Computed values

We ran rev-vdW-DF2 on I_ad on Ir(111) (remark: this method missed its lab check on binding energies) and found that its harmonic free energy of adsorption at 10 Pa and 200 °C is -2.11 eV, its harmonic free energy of adsorption at 10 Pa and 300 °C is -1.90 eV and its harmonic free energy of adsorption at 10 Pa and 400 °C is -1.69 eV.
When an O atom (of a hydroxyl; neighbours Ga at 1.96 Å (which has 5 O), Zn at 2.15 Å (5 O), In at 2.63 Å (4 O); H at 0.965 Å; 0.97 Å from the defect) at interstitial H (charge -1; as a hydroxyl; nearest metals Ga at 2.5 Å, Zn at 2.7 Å, In at 3.0 Å, In at 3.2 Å and Zn at 3.6 Å) in non-crystalline InGaZnO4 is calculated with LAK on r²SCAN geometries (remark: such values missed their lab check; a learned potential made the glass; metals trap two of the electrons, and in HSE06 such forms are almost never as stable as charge +1; includes a lasting rearrangement of the glass), the electric quadrupole coupling constant C_Q of the O-17 nucleus is -7.77 MHz and the asymmetry ηQ of the quadrupole coupling tensor is 0.56.
When NCCN on Mo(321) is calculated with rev-vdW-DF2 (remark: this method missed its lab check), the formation energy w.r.t. NH3(g) + CH4(g) + H2(g) is 2.03 eV.
We ran DFT-PBEsol on cation-codoped polar orthorhombic ZrO2 containing Gd (12.5% of cation sites) and Nb (12.5% of cation sites) (zero stress, one Zr24Gd4Nb4O64 SQS supercell, coherent switching, oxygen moving across the cation planes, Pbcm pathway) (remark: the same calculation in r2SCAN+rVV10 missed its lab check; real films switch at far lower fields) and found that its Ec,int from the path's maximum slope, forward direction is 13.3 MV/cm and its backward-switching intrinsic Ec, from the steepest gradient of the energy–polarization path is 14.0 MV/cm.
When the aqueous cleavage of the In-O bond of In(OH)2(H2O)-OZn(OH)(H2O)2 (a cluster model of an oxide of In, Ga, Zn or Sn, such as IGZO or ITO) by HCl (3 further explicit waters, etchant at 1 mol/L, its parts already together, a path on which the metal first binds the new group) is calculated with ωB97M-V/SMD//B3LYP-D4 (remark: this method missed its lab check; the change with temperature is unreliable; the metal has fewer neighbors than in many solids, so may react far more easily than its film; the metal may hold too few waters; ωB97M-V's barriers on metals are below measured ones; forms with a further bridge, which can be much lower, were left out), the overall free-energy barrier ΔG‡ (80 °C, largest climb from the reactants or any earlier minimum) is 29.6 kJ mol⁻¹ and the per-bond log10 TST rate (rate in s⁻¹) for 1 M preassociated etchant at T = 80 °C is 8.5.
We ran ωB97M-V//ωB97X-D3(BJ) on the gas-phase reaction Si(CH3)2(N(CH3)2)2 + SiH(NH2)3 → SiH(CH3)2(N(CH3)2) + Si(NH2)3(N(CH3)2) (second reactant: a molecular model of a hydride on nitride; surface modeled: silicon nitride) (remark: not checked against measurements) and found that its ΔH‡(298 K) relative to separated reactants on the singlet surface is 87.0 kJ mol⁻¹.
When Nb on Hf's site in HfO2 in Pca21 is calculated with G0W0@r²SCAN + r²SCAN relaxation energies (remark: less sure for a partly filled d or f shell; the host's gap may be too narrow; not converged with the cell's size; not checked against measurements), the charge-state transition level (+1/0) referenced to the VBM is 3.91 eV.
We ran PBE0-D3(BJ)//ωB97X-D3(BJ) on ion-pair production in the gas phase (e + GeH4 → GeH3⁺ + H⁻ + e) (remark: not checked against measurements) and found that its thermochemical threshold Eth(0 K) is 10.89 eV.
We ran harmonic transition-state theory on optB88-vdW//rev-vdW-DF2 on dissociation of adsorbed AlHI2 into AlI2* and H* on Al-terminated Al3Ti(110) (remark: the same calculation in rev-vdW-DF2 missed its lab check on barriers) and found that its log10 of the forward rate coefficient in s⁻¹ at 200 °C is 9.4, its log10 of the forward rate coefficient in s⁻¹ at 300 °C is 10.2, its log10 of the forward rate coefficient in s⁻¹ at 400 °C is 10.7, its log10 of the site-normalized backward rate constant in s⁻¹ at unit coverages, 300 °C is 10.3 and its log10 of the reaction probability per incident gas molecule at 300 °C is 0.0.
When the removal of one surface atom as CuF2(g) on initially bare Cu(110), after adsorbing 2.8 F per nm² (0.72 nm² cell) is calculated with r²SCAN+rVV10 (remark: not checked against measurements; an upper bound), the ΔE_removal at the most favorable site found, with any ligands drawn from the surface is 4.69 eV.
We ran scalar-relativistic r²SCAN on a free pair of neutral tellurium and barium atoms (putative electronic ground state) and found that its energy of the second-lowest electron configuration found relative to the lowest at r = 1.1 Å is 0.55 eV, its energy of the second-lowest electron configuration found relative to the lowest at r = 1.2 Å is 0.64 eV, its energy of the second-lowest electron configuration found relative to the lowest at r = 1.3 Å is 0.60 eV, its energy of the second-lowest electron configuration found relative to the lowest at r = 1.4 Å is 0.24 eV, its energy of the second-lowest electron configuration found relative to the lowest at r = 1.5 Å is 0.28 eV and its energy of the second-lowest electron configuration found relative to the lowest at r = 1.6 Å is 0.71 eV.
When an In atom (with a share of the trapped electrons; neighbours O at 2.11, 2.24, 2.26 and 2.44 Å; nearest metal Zn at 2.74 Å; 1.89 Å from the defect) at an O vacancy (charge 0; the missing O was bonded to 1 In and 3 Zn; nearest metals Zn at 1.7 Å, In at 1.9 Å, Zn at 2.1 Å, Zn at 2.4 Å and Zn at 3.2 Å) in non-crystalline In-Zn oxide of metal composition In:Zn = 1:3 is calculated with HSE06 on r²SCAN geometries (remark: such values missed their lab check, which had only other elements; a learned potential made the glass; it may ionize in a larger cell), the C_Q (e²qQ/h) of ¹¹⁵In is -243 MHz and the asymmetry ηQ of the quadrupole coupling tensor is 0.20.